| crystal | case | functional | remark | Bader charge of the reacting Ga atom at the transition state [e] | Bader charge of the reacting As atom at the transition state [e] |
|---|---|---|---|---|---|
| bare GaAs(110) | etch step *GaCl2 + Cl2(g) → *GaCl2-Cl + Cl (on 1 As), where Cl is shared with Ga (Cl2 splitting its Cl-Cl bond; once the site has reacted with 2 Cl2), 1.35 nm² cell | r²SCAN+rVV10 | the molecule first splits at other atoms; the saddle covers only a later part of the step; charges from the smooth valence density | 1.32 | -0.45 |